Simulation summary

| Compound | Symmetry | Method | Theoretical band gap [eV] |
|---|---|---|---|
| ZrInTe | I4/mmm | DFT (PBEsol) | 0.00 |
| potassium hexafluoroarsenate(V) (KAsF₆) | C2/m | DFT (PBEsol) | 5.47 |